Simulation summary

Pd3Bi2P (space group Cmc21) / r²SCAN / density 10.74 g/cm³ / energy above competing phases 43 meV/atom / cohesive energy 3.70 eV/atom / states at Fermi level 0.37 per eV per atom
La4Re6O19 (space group I23) / r²SCAN / density 8.85 g/cm³ / energy above competing phases -11 meV/atom / cohesive energy 6.43 eV/atom / states at Fermi level 0.09 per eV per atom
cubic TiW₃ (space group Fm3̄m) / r²SCAN / density 15.77 g/cm³ / energy above competing phases 35 meV/atom / cohesive energy 7.19 eV/atom / states at Fermi level 0.78 per eV per atom
tetragonal LaIr₂Si₂ (space group I4/mmm) / r²SCAN / density 10.91 g/cm³ / energy above competing phases -87 meV/atom / cohesive energy 6.62 eV/atom / states at Fermi level 0.31 per eV per atom
orthorhombic Cs₂AgTaSe₄ (space group Fddd) / r²SCAN / density 4.98 g/cm³ / energy above competing phases -14 meV/atom / cohesive energy 3.94 eV/atom
Ti5Sb3 (space group Pnma) / r²SCAN / density 6.57 g/cm³ / energy above competing phases -3 meV/atom / cohesive energy 4.44 eV/atom / states at Fermi level 0.67 per eV per atom
rhombohedral Cu₂Ni₃Se₈ (space group R3̄m) / r2SCAN+rVV10 / density 6.49 g/cm³ / energy above competing phases 104 meV/atom / cohesive energy 3.63 eV/atom / states at Fermi level 0.62 per eV per atom
tetragonal Y₂Ni₄GaGe₃ (space group P4mm) / r2SCAN+rVV10 / density 7.36 g/cm³ / energy above competing phases 32 meV/atom / cohesive energy 5.05 eV/atom / states at Fermi level 0.64 per eV per atom
tetragonal indium sulfide (space group I4₁/amd) / HSE06 / density 4.51 g/cm³ [lab value: density = 4.63 g/cm³ (β, 300 K)]
cubic YZr₃N₄ (space group Pm3̄m) / r2SCAN+rVV10 / density 6.94 g/cm³ / energy above competing phases 51 meV/atom / cohesive energy 7.18 eV/atom / states at Fermi level 0.27 per eV per atom
tetragonal iron monoaluminide (space group P4/mmm) / r²SCAN / density 5.38 g/cm³ / energy above competing phases -11 meV/atom / cohesive energy 4.38 eV/atom / states at Fermi level 0.23 per eV per atom [lab value: FeAl (Pm-3m): density = 5.56 g/cm³]
trigonal BiTiRuO₆ (space group P312) / r²SCAN / density 6.63 g/cm³ / energy above competing phases -3 meV/atom / cohesive energy 5.27 eV/atom
tetragonal La₁₁ScAu₁₂Bi₁₆ (space group P4̄) / PBEsol / density 11.30 g/cm³ / energy above competing phases 16 meV/atom
orthorhombic AlSiP₃ (space group Pnma) / r²SCAN / density 2.76 g/cm³ / energy above competing phases 12 meV/atom / cohesive energy 4.06 eV/atom
monoclinic Ba₂GeSe₄ (space group P2₁/m) / r2SCAN+rVV10 / density 5.13 g/cm³ / energy above competing phases -47 meV/atom / cohesive energy 4.36 eV/atom
cubic Sc₂RuHg (space group Fm3̄m) / r²SCAN / density 8.74 g/cm³ / energy above competing phases 141 meV/atom / cohesive energy 4.18 eV/atom / states at Fermi level 0.61 per eV per atom